First-principles data

We ran DFT-PBEsol on YAgSe2 (P2/m, #10) and found that its formation enthalpy is -1.20 eV/atom.

When Li replacing Na in double perovskite NaLa2RuO6 (1 in 4) is calculated with hybrid DFT (HSE06) (remark: not the ground state), the calculated max. energy gap near EF is 2.415 eV, the calculated energy separation between the highest filled and lowest empty states is 2.415 eV, the M_tot per cell is 12 μB and the max. atomic spin moment ms is 1.830 μB.

We ran HSE12s on the (110) surface of Y2RuCo (Fm-3m) (9.4 Å film) and found that its magnetization M is 0.47 μ_B/atom.

When CrMoRu6Al4 (Amm2, #38) is calculated with WC, the average DOS within approximately ±0.4 eV of the Fermi level is 0.521 states/eV per atom, the spin polarization P close to the Fermi level is 31.92 % and the max. atomic spin moment ms is 1.753 μB.

We ran PBE0 on the neutral Ga vacancy (site 2 of 2) in GaBP2 (P3m1, #156) (32-atom cell) (remark: doubtful) and found that its M_tot per cell is 0.500 μB and its max. atomic spin moment ms is 0.082 μB.

We ran HSE12 on a FrLuS2(11-20) slab (P6_3/mmc, #194) (7.9 Å film) and found that its calculated VBM–CBM gap is 3.44 eV.

When Pb substituting for Cu in Ba2AuCuAs2 (P-6m2) (1 in 4) is calculated with rev-vdW-DF2, the average DOS within approximately ±0.4 eV of the Fermi level is 0.267 states/eV per atom.

When Rh substituting for Sn in Ca2SnO4 (Pbam) (1 in 4) is calculated with DFT (r2SCAN), the M_tot per cell is 1 μB and the max. atomic spin moment ms is 0.617 μB.

When P replacing Ga in Ga2S2Te (I4_1md, #109) (1 in 12) is calculated with r²SCAN+rVV10 (remark: doubtful: it includes the strain energy of another functional's geometry), the ΔE_sub is 2.77 eV.

We ran DFT-PBEsol on the (11-20) surface of Ru3Ni (P-6m2) (4.0 Å film) and found that its work function Φ is 4.51 eV.

When Ag substituting for Ir (site 2 of 4) in La3Ir8In (Cm) (1 in 24) is calculated with DFT-PBEsol, the ΔE_sub is 0.34 eV.

When a neutral Y vacancy in YSc3Ni4 (R-3m) (32-atom cell, from the pure elements) is calculated with DFT (r2SCAN), the E_form is 3.09 eV.

We ran rev-vdW-DF2 on Ta2Se3Te (P-6m2, #187) and found that its average DOS within approximately ±0.4 eV of the Fermi level is 0.757 states/eV per atom.

When a CaCuSb(11-20) slab (P6_3/mmc, #194) (4.4 Å film) is calculated with HSE03+SOC, the ionization energy is 4.34 eV.

When Al replacing Ga in Ir7Ga (Fm-3m, #225) (1 in 4) is calculated with DFT (LDA), the ΔE_sub is -1.28 eV.

We ran hybrid DFT (HSE06) on a neutral Rh-on-Cu antisite (next to 10 Cu and 2 Rh) in RhCu7 (Fm-3m, #225) (32-atom cell) and found that its average DOS within approximately ±0.4 eV of the Fermi level is 0.324 states/eV per atom.